Computed values

Ga3AlAs2Sb2 (No. 160), +2% uniaxial strain along [1-100]
functional: r2SCAN
total energy per atom referenced to zero strain: 3.024 meV per atom
uniaxial normal stress (compression negative): 1.886 GPa

ScZrW4 (No. 216), -2.25% biaxial strain in the (111) plane
functional: PET-OMAD-S (machine-learned potential)
total energy per atom referenced to zero strain: 19.33 meV per atom
mean in-plane stress (negative in compression): -7.893 GPa

Rb2HfCl2I4 (No. 12), -0.5% uniaxial strain along [100]
functional: PBEsol
total energy per atom referenced to zero strain: 0.062 meV per atom
uniaxial normal stress (compression negative): -0.108 GPa

silver aluminum diselenide (No. 115), -1.5% biaxial strain in the (001) plane
functional: PBEsol
total energy per atom referenced to zero strain: 2.111 meV per atom
mean in-plane stress (negative in compression): -0.929 GPa

MoPd4 (R-3m), +1.5% biaxial strain in the (0001) plane
functional: SevenNet-0 (machine-learned potential)
total energy per atom referenced to zero strain: 6.195 meV per atom
mean in-plane stress (negative in compression): 4.112 GPa

BaLuO6I (P312), +3% biaxial strain in the (0001) plane
functional: BLYP
total energy per atom referenced to zero strain: 17.18 meV per atom
mean in-plane stress (negative in compression): 5.069 GPa

cubic dimagnesium silicide, -1.5% biaxial strain in the (110) plane
functional: rSCAN
total energy per atom referenced to zero strain: 4.380 meV per atom
mean in-plane stress (negative in compression): -2.284 GPa

LiLa2AuO2Te2 (No. 115), +1.5% biaxial strain in the (001) plane
functional: MACE-MPA-0 (machine-learned potential)
total energy per atom referenced to zero strain: 3.128 meV per atom
mean in-plane stress (negative in compression): 1.512 GPa

RhSn2 (I4/mcm), +2% biaxial strain in the (001) plane
functional: MACE-MPA-0 (machine-learned potential)
total energy per atom referenced to zero strain: 11.24 meV per atom
mean in-plane stress (negative in compression): 4.310 GPa

Hf3TiPd2 (No. 99), -2.4% biaxial strain in the (001) plane
functional: r2SCAN
remark: doubtful
total energy per atom referenced to zero strain: 7.022 meV per atom

Pt2AgAu (No. 10), +1% biaxial strain in the (001) plane
functional: PET-MAD-S 1.6 (machine-learned potential)
total energy per atom referenced to zero strain: 3.083 meV per atom
mean in-plane stress (negative in compression): 2.912 GPa

SiGe (No. 95), -1.2% uniaxial strain along [001]
functional: WC
total energy per atom referenced to zero strain: 0.968 meV per atom
uniaxial normal stress (compression negative): -1.197 GPa